Computed values

crystal	symmetry	case	method	remark	result	measured
HfZr2TiS8	Pm	sheet, 2 layers	rVV10	-	VBM depth below vacuum 6.41 eV	-
HfPtPd₂ (001) surface	Cmcm	4.6 Å thick	r2SCAN	-	work function φ 4.91 eV	-
CuGeAsS	R3m	phosphorus incorporated on the arsenic sublattice, with 6.25% phosphorus	r2SCAN	-	lattice parameter along the a axis 3.837 Å; c-axis lattice parameter 18.79 Å; average distance from the impurity site to the 4 nearest atoms 2.351 Å; change in average atomic volume -0.414 %	-
HfMo₂N₃ (10-10) surface	P6₃22	8.7 Å thick	WC	doubtful: the differences between the cells may be largely numerical noise or rounding	work function φ 3.17 eV	-
Au₂Ag₆Sb (010) surface	Immm	13.0 Å thick	r²SCAN+rVV10	-	average DOS within approximately ±0.2 eV of the Fermi level 0.311 states/eV per atom	-
LiH₂SeI	Pmma	neutral iodine-site vacancy, 40-atom cell, chemical potentials of the pure elements	PBEsol	-	E_f 2.87 eV	-
La₂Cr₂CSi₂	I4/mmm	-	HSE06	-	average DOS within approximately ±0.2 eV of the Fermi level 0.341 states/eV per atom	-
Nb₄Pd₇Pt₅	Cm	-	optB88-vdW	doubtful: it includes the strain energy of another functional's geometry	ΔH_f -0.56 eV/atom	-
CuTlTe2	Fdd2	-	LDA	-	calculated band gap 0.00 eV	CuTlTe2 (phase not stated): band gap 0.9 eV
SrAu₂SiSe₄ (100) surface	I222	6.6 Å thick	PBEsol+D3	-	E_vac − E_CBM 3.06 eV	-
ordered ScAs₀.₅Sb₀.₅	R-3m	germanium incorporated on the antimony sublattice, 1/7 substitution	r2SCAN	-	average DOS within approximately ±0.4 eV of the Fermi level 0.206 states/eV per atom	-
WRh3	P63/mmc	(10-11) surface, 15.9 Å film	GAM	-	average DOS within approximately ±0.2 eV of the Fermi level 0.984 states/eV per atom	-
ZnCuMo₂O₈	P-1	-	HSE06	doubtful: the result may have an error that comes from the set-up or the analysis	E_onset (α = 10 μm⁻¹) 4.068 eV; reflectivity at 589 nm 16.89 %; index of refraction at 589 nm 2.395; index of refraction at 193 nm 2.853; k (193 nm) 1.527	-
SrVO₃ (010) surface	P2₁/m	7.9 Å thick	PBEsol+U	doubtful: it includes the strain energy of another functional's geometry	E_surf 0.71 J/m2	-
AgCuBiO₄	Imma	-	r2SCAN	-	lattice parameter along the a axis 5.751 Å; b-axis length 6.546 Å; c-axis lattice parameter 10.16 Å	-
CaAl₂Te₄ (100) surface	P4/nbm	12.0 Å thick	HSE06	-	VBM depth below vacuum 6.14 eV	-
HfZrMo	I4mm	(100) surface, 8.4 Å film	HSEsol	-	calculated band gap 0.00 eV	-
Hf₄GaSnN₂ (11-20) surface	P-6m2	4.8 Å thick	r²SCAN+SOC	doubtful: it includes the strain energy of another functional's geometry	E_surf 1.74 J/m2	-
PdCuBr₆	C2/m	ultrathin sheet, 1L	HSE12	-	VBM depth below vacuum 7.28 eV	-
Rb₅AuO₂Te	P4/mmm	-	MACE-MPA-0 (machine-learned potential)	-	G_H 10.10 GPa; Young's modulus (Voigt–Reuss–Hill average) 26.12 GPa; elastic stiffness c11 38.21 GPa; elastic stiffness c12 8.93 GPa; elastic stiffness c13 12.13 GPa; elastic stiffness c33 48.61 GPa	-
InAlBP₃	P3m1	-	r2SCAN	-	lattice parameter along the a axis 3.750 Å; c-axis lattice parameter 9.462 Å	-
WO3	Pbcn	Fe substituting for W, 1 in 8	HSE06	doubtful: the cell isn't fully relaxed	ΔE_sub 8.40 eV	-
U₂N₂S	P-3m1	neutral interstitial nitrogen, 30-atom cell, chemical potentials of the pure elements	r2SCAN	-	E_f 0.58 eV	-
MgNi₆In₅	C2/m	-	HSE06	-	calculated band gap 0.00 eV	-
CaTiO3	R-3	S substituting for O, 1 in 24	HSE06	-	lattice parameter along the a axis 5.298 Å; c-axis lattice parameter 15.26 Å; average nearest-neighbor distance at the doped site 2.279 Å; change in average atomic volume 3.131 %	-
CuZnRhO4	Imma	-	r2SCAN	-	average DOS within approximately ±0.4 eV of the Fermi level 0.595 states/eV per atom	-
HfPt₂S₃Se₃	P3m1	tellurium incorporated on the selenium sublattice (site 2 of 3), 1/12 substitution	rVV10	-	ΔE_sub 0.91 eV	-
Au₁₂AgZn₃	P4/mmm	neutral zinc antisite on the gold site (site 5 of 5), calculated in a cell of 32 atoms	optB86b-vdW	-	average DOS within approximately ±0.4 eV of the Fermi level 0.299 states/eV per atom	-
Zn₇S₅Te₂	Cm	neutral zinc antisite on the tellurium site (site 1 of 2), 28-atom cell, chemical potentials of the pure elements	LDA	doubtful: it includes the strain energy of another functional's geometry	E_f 3.57 eV	-
EuPtSi	P2₁3	neutral europium antisite on the platinum site, calculated in a cell of 24 atoms	PBEsol	-	average outward displacement of the defect's nearest neighbors -0.035 Å; largest displacement of a host atom 0.402 Å	-
Hg3S2Se	Cmc21	-	BEEF-vdW	doubtful: it includes the strain energy of another functional's geometry	ΔH_f -0.04 eV/atom	-
Ag3VSSe3	R3m	Cl substituting for S, 1 in 4	HSE06	doubtful: it includes the strain energy of another functional's geometry	ΔE_sub -0.41 eV	-